First-principles data

Q: What does BEEF-vdW on rev-vdW-DF2 geometries give for an ordered monolayer of the thiol C7H8S (R-SH → RS* + ½ H2, R = benzyl) on bare (110) surface of NiAl (remark: this kind of calculation missed its lab check)?
A: The grafting density that minimizes the energy per molecule (candidates 3.46 and 4.33) is 3.46 molecules/nm².

Task: estimate the optB88-vdW on rev-vdW-DF2 geometries result for an ordered monolayer of the sulfonic acid C10H5F17O3S (R-SO3H → RSO3* + H*, R = 1H,1H,2H,2H-perfluorodecyl, H* on a surface anion) on clean β-Ga₂O₃(010) slab (remark: this kind of calculation missed its lab check).
Answer: grafting density that minimizes the energy per molecule (candidates 1.46 and 2.91) 1.46 molecules/nm²

Task: estimate the r2SCAN+rVV10 on rev-vdW-DF2 geometries result for an ordered monolayer of the alkyne C20H38 (R-C≡CH → RCC* + ½ H2, R = octadecyl) on clean Rh(111) (remark: this kind of calculation missed its lab check).
Answer: packing density with the lowest energy per molecule among 4.02, 4.6 and 5.36 4.02 molecules/nm²

Q: What does optB88-vdW on rev-vdW-DF2 geometries give for an ordered monolayer of the alcohol C12H26O (R-OH → RO* + H*, R = dodecyl, H* on a surface anion) on bare (100) surface of MgO (remark: this kind of calculation missed its lab check; at one density or more, protons moved, so the layer isn't quite the equation's product)?
A: The packing density with the lowest energy per molecule among 3.25, 3.79 and 4.55 is 4.55 molecules/nm².

Task: estimate the BEEF-vdW on rev-vdW-DF2 geometries result for an ordered monolayer of the phosphonic acid C4H11O3P (R-PO(OH)2 → RPO3H* + ½ H2, R = butyl) on clean Ti(0001) (remark: this kind of calculation missed its lab check; r2SCAN+rVV10's magnetism here may be an artefact; at one density or more, without spin, though the layer may be magnetic; at one density or more, a packing that reacted further is lower, so the layer may not last).
Answer: packing density with the lowest energy per molecule among 3.37, 3.85 and 4.49 3.37 molecules/nm²

Q: What does r2SCAN+rVV10 on rev-vdW-DF2 geometries give for an ordered monolayer of the carboxylic acid C12H25NO2 (R-COOH → RCOO* + H*, R = 11-aminoundecyl, H* on a surface anion) on clean (001) surface of monoclinic WO₃ (remark: this kind of calculation missed its lab check; at one density or more, protons moved, so the layer isn't quite the equation's product)?
A: The grafting density that minimizes the energy per molecule (candidates 1.84 and 3.69) is 3.69 molecules/nm².

Task: estimate the BEEF-vdW on rev-vdW-DF2 geometries result for an ordered monolayer of the thiol C11H24OS (R-SH → RS* + ½ H2, R = 11-hydroxyundecyl) on clean Ag(111) (remark: this kind of calculation missed its lab check; without the metal adatoms that real thiolates bind).
Answer: packing density with the lowest energy per molecule among 3.97, 4.63 and 5.56 4.63 molecules/nm²

Q: What does rev-vdW-DF2 give for an ordered monolayer of the phosphonic acid C10H6F17O3P (R-PO(OH)2 → RPO3H* + ½ H2, R = 1H,1H,2H,2H-perfluorodecyl) on bare Pd(111) (remark: this kind of calculation missed its lab check; r2SCAN+rVV10's magnetism here may be an artefact; at one density or more, without spin, though the layer may be magnetic)?
A: The packing density with the lowest energy per molecule among 2.54, 3.05 and 3.81 is 3.05 molecules/nm².

Task: estimate the rev-vdW-DF2 result for an ordered monolayer of the alkene C20H40 (Ge-H* + R-CH=CH2 → Ge-CH2CH2R*, R = octadecyl) on H/Ge(111) (1 ML, on-top sites) (remark: this kind of calculation missed its lab check).
Answer: grafting density that minimizes the energy per molecule (candidates 3.61 and 4.81) 4.81 molecules/nm²

Q: What does rev-vdW-DF2 give for an ordered monolayer of the carboxylic acid C7H5F9O2 (R-COOH → RCOO* + ½ H2, R = 1H,1H,2H,2H-perfluorohexyl) on clean Pt(111) (remark: this kind of calculation missed its lab check)?
A: The packing density with the lowest energy per molecule among 2.5, 3 and 3.75 is 2.50 molecules/nm².

Q: What does rev-vdW-DF2 give for an ordered monolayer of the thiol C7H8S (R-SH → RS* + H*, R = benzyl, H* on a surface anion) on clean (1̄11) surface of monoclinic ZrO₂ (remark: this kind of calculation missed its lab check; at one density or more, protons moved, so the layer isn't quite the equation's product)?
A: The grafting density that minimizes the energy per molecule (candidates 2.25 and 4.51) is 2.25 molecules/nm².

Q: What does optB88-vdW on rev-vdW-DF2 geometries give for an ordered monolayer of the thiol C11H25NS (R-SH → RS* + H*, R = 11-aminoundecyl, H* on a surface anion) on bare SnO₂(110) in the rutile structure (remark: this kind of calculation missed its lab check; sensitive to the slab's thickness)?
A: The packing density with the lowest energy per molecule among 2.33, 3.11 and 4.66 is 2.33 molecules/nm².